First-principles data

## low-density non-crystalline InGaZnO₄ (mass density 5.53 g/cm³), O atom (bonded to 2 Ga and 1 Zn; 3.44 Å from the defect) at an O vacancy (charge +2; the missing O was bonded to 1 In, 1 Ga and 1 Zn; nearest metals Ga at 2.0 Å, Zn at 2.1 Å, In at 2.3 Å, Ga at 2.6 Å and Ga at 3.3 Å)
DFT-r2SCAN results
remark: such values missed their lab check; a learned potential made the glass; includes a lasting rearrangement of the glass
¹⁷O quadrupole coupling C_Q (eQV_zz/h): 4.71 MHz
quadrupolar asymmetry parameter ηQ: 0.48